First-principles data

* In₄AlN₂As₃ [Cm], cadmium dopant on an indium site (next to 4 As), 1 out of 12: PBEsol substitutional energy 0.35 eV
* MnAl₅(101̄0) [P6̄2m], film 16.2 angstroms in thickness: r2SCAN+rVV10 work function φ 3.83 eV
* 8H-carborundum, tin dopant on a silicon site (site 4 of 4), 12.5% Sn doping: DD-r2SCANH calculated largest Eg near the Fermi energy 1.653 eV, calculated gap between the highest occupied and lowest unoccupied levels 1.653 eV; vs lab value: undoped SiC (8H, P63mc): band gap 2.86 eV (indirect, exciton gap)
* MnNi₃ [I4/mmm], neutral manganese on the nickel site (site 2 of 2), cell size N_atoms = 32: r2SCAN (remark: not the ground state; doubtful: the run may have ended in a false, metastable or unconverged electronic or spin state) N(E) within ~0.4 eV of EF 0.812 states/eV per atom, spin polarization P close to the Fermi level -49.19 %, M_tot per cell 47.17 Bohr magnetons